DFT results

Al3 Pt2 (P-3m1, trigonal), +1.2% uniaxial strain along [0001] by PET-OMat-S (machine-learned potential) -> energy relative to the unstrained cell 1.515 meV/atom, uniaxial stress, positive in tension 2.452 GPa
corundum-type V₂O₃ (R-3c, rhombohedral), +3.38% shear strain between [0001] and [11-20] by PET-OMat-S (machine-learned potential) -> energy relative to the unstrained cell 2.984 meV/atom, shear stress 2.614 GPa